Simulation summary

[DFT (r2SCAN)] Li2O (space group Fm-3m), (111) surface, 13.2 Å film: ionization potential = 4.15 eV
[hybrid DFT (HSE06)] ordered Cd0.5Zn0.5S(11-20) (space group R3m, #160), 3.9 Å thick layer: ionization potential = 6.68 eV
[PBE+D3] ordered Ge0.5Si0.5O2(001) (space group P2_1/c, #14), 4.7 Å thick layer: ionization potential = 8.23 eV
[HSE06@PBE] K2NaAlAs2 (space group Ibam), (010) surface, 7.6 Å film: ionization potential = 2.34 eV
[DFT (PBE)] Na3ClI2(11-20) (space group P-3m1, #164), 4.4 Å thick layer: ionization potential = 5.96 eV
[PW91] In3P2As(010) (space group Imm2, #44), 6.3 Å thick layer: ionization potential = 5.01 eV
[revPBE] ordered Si0.5Ge0.25Sn0.25(11-20) (space group R3m, #160), H-passivated thin film, t = 6.1 Å: ionization potential = 4.69 eV
[r2SCAN+rVV10] CrBr3 (space group R-3), sheet, 2 layers: ionization potential = 6.91 eV
[DFT (r2SCAN)] Bi2Te2Se (space group R-3m, #166), two-dimensional structure, 1L: ionization potential = 5.57 eV
[PBE0@PBE] SnSiO4 (space group P21212), (010) surface, 4.9 Å film: ionization potential = 9.74 eV
[PBE0@PBE] Zr3S4Se2 (space group C2/m, #12), two-dimensional structure, 1L: ionization potential = 6.76 eV
[PBE+D3] BiSbSe3 (space group R3m, #160), two-dimensional structure, 1L (remark: doubtful): ionization potential = 5.61 eV
[DFT (PBE)] cubic BAs(110) (space group F-43m, #216), 15.2 Å thick layer: ionization potential = 5.13 eV
[DFT (PBE)] zinc-blende InN(110), 10.7 Å thick layer: ionization potential = 5.20 eV
[HSE06@PBE] BiF3 (space group Pnma), (010) surface, 7.2 Å film: ionization potential = 9.42 eV
[DFT (LDA)] SnGeSeTe (space group Pm), sheet, 1 layer (remark: doubtful): ionization potential = 4.95 eV
[optB88-vdW] monoclinic HfO2(001) (space group P2_1/c, #14), 10.3 Å thick layer: ionization potential = 7.34 eV
[r2SCAN+D3(BJ)] Bi3SbSe3Te3 (space group Cm), sheet, 1 layer (remark: doubtful): ionization potential = 5.62 eV
[PBE+D3] BiSb3 (space group R3m), (11-20) surface, 6.6 Å film: ionization potential = 4.34 eV
[DFT (PBE)] CuPt-ordered InAs0.5Sb0.5(11-20), 8.9 Å thick layer: ionization potential = 4.62 eV
[DFT (PBE)] zinc-blende GaAs(110) (space group F-43m, #216), 16.3 Å thick layer: ionization potential = 4.88 eV [measured: ionisation energy = 5.56 eV (single crystal, (110) face, cleaved surface, photoelectric yield)]
[DFT (PBEsol)] Cd2PCl, film, in (11-20) orientation,, roughly 9 angstroms thick, using the ordered phase's crystallographic axes: ionization potential = 5.36 eV
[DFT (PBEsol)] Bi2O2S (space group I4/mmm), (100) surface, 7.6 Å film: ionization potential = 4.98 eV
[PBE+D3(BJ)] ordered W0.5Mo0.5S2 (space group Pmma, #51), two-dimensional structure, 4-layer slab: ionization potential = 5.23 eV